Calculated properties

* M-phase (P21/c) Hf0.5Zr0.5O2 (100) film with 6 layers of metal ions and vacuum on both sides, layered Hf/Zr ordering, 2 adsorbed H2O per face, 27 Å² surface cell: HSE06 on r2SCAN+rVV10 geometries (remark: not checked against measurements) energy with respect to the bulk monoclinic (P21/c) phase and isolated H2O at 0 K -6.9 meV per cation